Calculated properties

tetragonal Ag5Al2 [I4/mmm]
functional: PET-OMat-S (machine-learned potential)
remark: without LO-TO splitting
highest optical phonon frequency at Γ: 217 cm⁻¹

ZrSSe [P63mc], on the lattice of SnSSe
functional: hybrid DFT (HSE06)
calculated lowest direct bandgap: 2.048 eV

Sr2MgPd4Sb3 [P-4m2], +2.4% biaxial strain in the (100) plane
functional: DFT (LDA)
mean density of states in a window of roughly ±0.2 eV centred on E_F: 0.444 states/eV per atom

tetragonal CsRbOsO4 [I-4]
functional: hybrid DFT (HSE06)
calculated lowest direct bandgap: 2.703 eV
G_H: 3.42 GPa
Hill-averaged Young's modulus: 9.52 GPa
second-order elastic constant C11: 25.71 GPa
second-order elastic constant C12: 11.22 GPa
second-order elastic constant C13: 10.20 GPa

tetragonal Ba2TiSnS6 [P4mm], -2.4% (001) biaxial strain
functional: DFT (r2SCAN)
lattice constant a: 6.553 Å
length of lattice vector c: 5.989 Å
D_calc: 4.091 g cm⁻³
average nearest-neighbour interatomic distance: 2.509 Å
shortest Ti–neighbor distance in the first coordination shell: 2.212 Å
longest Ti bond length in the first coordination shell: 2.399 Å

L10 PdHg, +3% shear, axes [100] and [001]
functional: DFT (r2SCAN)
remark: without LO-TO splitting
highest optical phonon frequency at Γ: 159 cm⁻¹

Cd3MnS3Se [Amm2]
functional: hybrid DFT (HSE06)
total magnetic moment per atom: 0.6 Bohr magnetons per atom

cubic Au3Sn [Fm-3m]
functional: DFT-PBEsol
formation energy per atom: 0.0 eV/atom

tetragonal Rb5RhSO2 [P4/mmm]
functional: SevenNet-l3i5+D3(BJ) (machine-learned potential)
remark: without LO-TO splitting
highest optical phonon frequency at Γ: 627 cm⁻¹

tetragonal Fe8Al [I4/mmm]
functional: DFT (r2SCAN)
remark: doubtful
formation energy per atom: -0.1 eV/atom

orthorhombic Mg2VO3 [Immm], uniaxially strained by -2% along [010]
functional: hybrid DFT (HSE06)
volume per atom: 9 Å³ per atom

orthorhombic Ti5NbIr6 [Immm], lattice parameters set to Ti5NbCo6 values
functional: DFT (r2SCAN)
average nearest-neighbour interatomic distance: 2.493 Å
avg. NN distance at the Ir site (13 neighbors): 2.683 Å

tetragonal Ti2Cu3 [I4/mmm], (001) plane strained biaxially by +1%, remaining dimensions unchanged
functional: HISS
mean density of states in a window of roughly ±0.2 eV centred on E_F: 0.367 states/eV per atom
degree of spin polarisation around E_F: -13.59 %

rhombohedral Ag2O [R-3m]
functional: SOGGA11
mean density of states in a window of roughly ±0.2 eV centred on E_F: 0.709 states/eV per atom

tetragonal CsHBr2 [I4/mcm], +0.75% shear, axes [110] and [001]
functional: DFT (r2SCAN)
E_strained − E_unstrained: 0.029 meV/atom
τ: 0.037 GPa

tetragonal Hg2Zn5Te7 [I-4m2]
functional: DFT-PBEsol
hole eff. mass (directional harmonic avg.): 0.115 mₑ
G_H: 20.43 GPa
Hill-averaged Young's modulus: 53.64 GPa
second-order elastic constant C11: 79.55 GPa
second-order elastic constant C12: 23.91 GPa